- La2InN3 in C2/c: r²SCAN average Bader charge of La 1.86 e, average Bader charge of In 1.33 e, average Bader charge of N -1.68 e
- rock-salt HoTe in Fm-3m: r2SCAN+rVV10 average Bader charge of Ho 1.54 e, average Bader charge of Te -1.54 e
- Mn₈Nb₃Si in P3m1, #156: r²SCAN average Bader charge of Nb 0.77 e, average Bader charge of Mn -0.22 e, average Bader charge of Si -0.58 e
- KGe2Cl5 in I4/mcm: r2SCAN+rVV10 average Bader charge of K 0.88 e, average Bader charge of Ge 1.17 e, average Bader charge of Cl -0.64 e
- Mo₄W₄Nb₃ in C2/m, #12: r²SCAN average Bader charge of Nb 0.61 e, average Bader charge of W -0.34 e, average Bader charge of Mo -0.12 e
- Tl₄TeSe₂ in Cmcm, #63: r2SCAN+rVV10 average Bader charge of Tl 0.51 e, average Bader charge of Te -0.50 e, average Bader charge of Se -0.77 e
- GaAgSc₂ in Fm3̄m, #225: r²SCAN average Bader charge of Sc 1.50 e, average Bader charge of Ag -1.41 e, average Bader charge of Ga -1.59 e
- HgB₁₂H₁₂ in C2/c, #15: r²SCAN average Bader charge of Hg 0.87 e, average Bader charge of B 0.51 e, average Bader charge of H -0.58 e
- RuLa in P6₃/mmc, #194: r²SCAN average Bader charge of La 1.28 e, average Bader charge of Ru -1.28 e
- Cu₃PtHf₂ in P4mm, #99: r²SCAN average Bader charge of Hf 1.63 e, average Bader charge of Pt -1.44 e, average Bader charge of Cu -0.60 e
- Ca2AgGa3Al4 in P-4m2: r²SCAN average Bader charge of Ca 1.38 e, average Bader charge of Ag -1.37 e, average Bader charge of Ga -1.87 e, average Bader charge of Al 1.05 e
- Gd₂Ge₂O₇ in P1, #1: r²SCAN average Bader charge of Gd 2.25 e, average Bader charge of Ge 2.44 e, average Bader charge of O -1.34 e